Mg3PtAl3Si2 [P-62m] / rVV10 / density of states N(E) averaged over approximately E_F ± 0.2 eV 0.235 states/eV per atom
double perovskite Ba2ScNbO6 [Fm-3m], at 8 GPa / hybrid DFT (HSE06) / calculated E_g (direct) 4.300 eV
CaCo2GeP [I4mm] / WC / density of states N(E) averaged over approximately E_F ± 0.2 eV 0.713 states/eV per atom
Ta3Te [Pm-3n] / PET-OMAD-S (machine-learned potential) / formation energy from the elements 0.01 eV per atom
Cs2TlInCl4 [P2/m], keeping the Cs2TlInBr4 lattice / hybrid DFT (HSE06) / calculated E_g (direct) 4.164 eV
CsNa2LaI6 [R3] / DFT (PBEsol) (remark: without LO-TO splitting) / highest optical phonon frequency at Γ 153 cm⁻¹
HfZr4 [Immm], ε_biax = -2% in the (010) plane / r2SCAN+SOC / density of states N(E) averaged over approximately E_F ± 0.2 eV 0.815 states/eV per atom / E(ε) − E(0) 12.00 meV/atom / direction-averaged in-plane stress σ_ip (positive for tension) -4.400 GPa
Sr4Te2Br3Cl [Cm] / HSE06+D3(BJ) / formation energy from the elements -2.37 eV per atom